crystal & space group & case & functional & remark & result \\
\hline
Hg2Zn2S3Te & R3m & under biaxial strain of -1% in the (11-20) plane & SOGGA & - & E_strained − E_unstrained 1.271 meV/atom; ⟨σ∥⟩ (tension positive) -0.868 GPa \\
SrCuO6I & P-31c & under biaxial strain of -2% in the (0001) plane & r2SCAN & - & E_strained − E_unstrained 8.592 meV/atom; ⟨σ∥⟩ (tension positive) -4.895 GPa \\
FePt5 & C2/m & -2% biaxial strain in the (100) plane & MEAM (force field) & - & E_strained − E_unstrained 10.04 meV/atom; ⟨σ∥⟩ (tension positive) -5.830 GPa \\
CaAl2S4 & I422 & [100] axis strained uniaxially by -0.8% & PBEsol & - & E_strained − E_unstrained 0.222 meV/atom; uniaxial stress (tension positive) -0.367 GPa \\
Mo4IrRhCu2 & P4/mmm & -4.5% equibiaxial strain in (001), other strain components zero & HSE06 & - & E_strained − E_unstrained 124.5 meV/atom; ⟨σ∥⟩ (tension positive) -36.02 GPa \\
L12 PdCu3 & - & [001] axis strained uniaxially by -2% & EAM (force field) & - & E_strained − E_unstrained 0.517 meV/atom; uniaxial stress (tension positive) -0.623 GPa \\
zinc-blende CdSe & F-43m & +0.8% biaxial strain in the (110) plane & bond-order (force field) & - & E_strained − E_unstrained 0.999 meV/atom; ⟨σ∥⟩ (tension positive) 0.679 GPa \\
L10 CoPt & - & shear strain of +3.38% between the [100] and [001] directions & MEAM (force field) & - & E_strained − E_unstrained 5.592 meV/atom; shearing stress 3.926 GPa \\
Ni5AgIn9 & P31m & -1% biaxial strain in the (0001) plane & MACE-MPA-0 (machine-learned potential) & - & E_strained − E_unstrained 1.892 meV/atom; ⟨σ∥⟩ (tension positive) -1.608 GPa \\
In2Ga2AlSb5 & C222_1 & +1% equibiaxial strain in (001), other strain components zero & PBEsol & - & E_strained − E_unstrained 1.822 meV/atom; ⟨σ∥⟩ (tension positive) 0.979 GPa \\
TiMo5Ir2 & P-4m2 & +4.5% uniaxial strain along [100] & MACE-MPA-0 (machine-learned potential) & - & E_strained − E_unstrained 24.73 meV/atom; uniaxial stress (tension positive) 11.56 GPa \\
NaBrF2 & R-3m & under biaxial strain of -2.4% in the (0001) plane & rSCAN & - & E_strained − E_unstrained 3.723 meV/atom; ⟨σ∥⟩ (tension positive) -1.190 GPa \\
A15 Cr3Ge & - & -4.5% equibiaxial strain in (111), other strain components zero & PET-OMAD-S (machine-learned potential) & - & E_strained − E_unstrained 91.99 meV/atom; ⟨σ∥⟩ (tension positive) -31.89 GPa \\
La5Y3Sb8 & R-3m & under biaxial strain of +1.5% in the (0001) plane & HSE06 & - & E_strained − E_unstrained 4.199 meV/atom; ⟨σ∥⟩ (tension positive) 1.392 GPa \\
scheelite-type BaWO4 & - & shear strain of +2.25% between the [001] and [110] directions & PET-MAD-S 1.6 (machine-learned potential) & - & E_strained − E_unstrained 0.712 meV/atom; shearing stress 0.599 GPa \\
beta-InSe & P6_3/mmc & +2% equibiaxial strain in (0001), other strain components zero & SevenNet-l3i5+D3(BJ) (machine-learned potential) & - & E_strained − E_unstrained 6.314 meV/atom; ⟨σ∥⟩ (tension positive) 1.611 GPa \\
YAu2GaAl & P4/nmm & +1.6% biaxial strain in the (001) plane, other dimensions held & PBEsol & doubtful & E_strained − E_unstrained 6.790 meV/atom \\
rock-salt YN & Fm-3m & +0.75% uniaxial strain along [001] & r2SCAN & - & E_strained − E_unstrained 0.746 meV/atom; uniaxial stress (tension positive) 2.151 GPa \\
WReSeS3 & - & 2D sheet, uniaxial strain εxx = +2%, x ∥ shortest lattice vector & PET-OMAD-S (machine-learned potential) & - & E_strained − E_unstrained 3.116 meV/atom; uniaxial stress (tension positive) 1.774 N/m \\
Co2Pt2NiAl & C2/m & -3% uniaxial strain along [001] & EAM (force field) & - & E_strained − E_unstrained 6.211 meV/atom; uniaxial stress (tension positive) -5.246 GPa \\
Ga2Al2PAs3 & P3m1 & [0001] axis strained uniaxially by +1% & PET-OMAD-S (machine-learned potential) & - & E_strained − E_unstrained 0.929 meV/atom; uniaxial stress (tension positive) 1.332 GPa \\
LuF3 & Pm-3m & [001] axis strained uniaxially by -1.2% & WC & - & E_strained − E_unstrained 2.140 meV/atom; uniaxial stress (tension positive) -3.011 GPa \\
Cu2GaAlO4 & P-3m1 & +1.6% equibiaxial strain in (0001), other strain components zero & optB88-vdW & - & E_strained − E_unstrained 5.135 meV/atom; ⟨σ∥⟩ (tension positive) 5.083 GPa \\
SiC & P3m1 & +2% equibiaxial strain in (11-20), other strain components zero & MEAM (force field) & - & E_strained − E_unstrained 13.89 meV/atom; ⟨σ∥⟩ (tension positive) 10.34 GPa \\
Zr2Co2Li & Immm & -3% strain along the [010] axis, no transverse cell relaxation & r2SCAN & - & E_strained − E_unstrained 8.834 meV/atom; uniaxial stress (tension positive) -6.089 GPa \\
CaGa4O7 & C2/c & +3% shear strain between [100] and [010] & GFN1-xTB (tight binding) & - & E_strained − E_unstrained 0.883 meV/atom; shearing stress 0.713 GPa \\
Pb3Te2Br2 & C2/m & -1.5% biaxial strain in the (001) plane & PET-MAD-S 1.6 (machine-learned potential) & - & E_strained − E_unstrained 2.482 meV/atom; ⟨σ∥⟩ (tension positive) -0.689 GPa \\
Ti6NbAl5 & Cmmm & +2.4% equibiaxial strain in (010), other strain components zero & PET-OMAD-S (machine-learned potential) & - & E_strained − E_unstrained 14.72 meV/atom; ⟨σ∥⟩ (tension positive) 5.813 GPa \\
Ti2I5Br & Amm2 & +3% equibiaxial strain in (001), other strain components zero & rev-vdW-DF2 & doubtful: two programs disagree under rev-vdW-DF2 & E_strained − E_unstrained 6.076 meV/atom \\
SrPbMo2O8 & I-4 & +0.8% uniaxial strain along [001] & r2SCAN & - & E_strained − E_unstrained 0.160 meV/atom; uniaxial stress (tension positive) 0.606 GPa \\
LaTa2Ge2 & I4/mmm & under biaxial strain of +0.75% in the (100) plane & PET-OMAD-S (machine-learned potential) & - & E_strained − E_unstrained 0.585 meV/atom; ⟨σ∥⟩ (tension positive) 0.988 GPa \\
η-AuSn4 & Ccce & shear strain of +1.5% between the [010] and [001] directions & r2SCAN & doubtful & E_strained − E_unstrained 0.207 meV/atom \\